Cl10K4OW2 (I4/mmm, no. 139)
functional: r2SCAN+SOC
density of states within about 0.4 eV of the Fermi level: 0.519 states/eV per atom

chalcopyrite CuGaS2, Be_Cu, substituted fraction x = 1/8
functional: PBEsol
substitution energy: 0.37 eV

BeCu2Se4Si (I-42m, no. 121), As_Se, doped with 5% arsenic
functional: PBEsol
remark: doubtful: the moment doesn't fit the electron count, so bands are partly filled on this k-mesh
net spin moment of the cell: 0.637 μB
largest spin moment on one atom: 0.080 μB

CuGdO4Y (Cmcm, no. 63)
functional: HSE06
net moment: 1.00 μB per atom